Computed values

According to DFT (r2SCAN), CsTiBr₃ (space group P6₃/mmc) has a density of 4.26 g/cm³, an energy above competing phases of -50 meV/atom and a cohesive energy of 3.58 eV/atom.

At the r2SCAN+U level, CrP₂O₆ (space group C2/m) shows a largest atomic moment of 2.96 μB, a magnetisation of 0.00 T and a lead of parallel spins over the best other order of -223 meV per magnetic atom.

At the hybrid DFT (HSE06) level, Tl₂MnPdF₆ (space group P4/mmm) shows a computed least direct gap of 3.05 eV and a density of 7.13 g/cm³.

According to hybrid DFT (HSE06), TiNbF8 (space group Cmmm) has a computed least direct gap of 1.97 eV and a density of 3.42 g/cm³.

At the hybrid DFT (HSE06) level, Rb₂MgSiS₄ (space group I4̄) shows a computed least direct gap of 4.72 eV.

At the hybrid DFT (HSE06) level, RbMo₃O₈ (space group P3̄m1) shows a computed band gap of 1.84 eV.

According to r2SCAN+U, AuVF₇ (space group C2/m) has a volume of 13.5 Å³/atom.

According to an optimally tuned hybrid (PBE-based, with a spin-orbit correction), RaSiO₂S (space group P2₁2₁2₁) has a computed excess of the least direct gap over the band gap, by the optimally tuned hybrid of 0.01 eV.

According to DFT (r2SCAN), YbFeB4 (space group Cmmm) has a volume of 9.2 Å³/atom.

At the DFT (r2SCAN) level, BaNi2P4 (space group C2/m) (no spin) shows a density of 5.07 g/cm³, a cohesive energy of 4.25 eV/atom and a states at Fermi level of 0.33 per eV per atom.

At the DFT (PBE) level, CsAl(CO₃)₂ (space group C2) shows a density of 2.65 g/cm³, an energy above competing phases of -33 meV/atom and a cohesive energy of 5.77 eV/atom.

According to DFT (r2SCAN), antiperovskite Ca₃BiN (space group Pm3̄m) has a formation energy of -1.22 eV/atom.

According to DFT (r2SCAN), RbLi4GaO4 (space group C2221) has a magnetic moment of 0.00 μB/atom.

At the DFT (r2SCAN) level, NiCuZnGa (space group F-43m) shows a volume of 12.2 Å³/atom.

At the hybrid DFT (HSE06) level, BaCaI₃ (space group Cmc2₁) shows a computed least direct gap of 1.27 eV.

At the hybrid DFT (HSE06) level, LiGaSi₂N₄ (space group I4̄) shows a magnetic moment of 0.00 μB/atom.